Calculated properties

r2SCAN gives Ca2Ni3GaGe4 (space group P-4m2, #115) a R(450 nm) of 39 %, a R(550 nm) of 48 %, a R(633 nm) of 49 % and a R(650 nm) of 49 %.

r2SCAN predicts that Ca2Pd2Cu (space group Fdd2, #43) has a R(450 nm) of 46 %, a R(550 nm) of 47 %, a R(633 nm) of 49 % and a R(650 nm) of 51 %.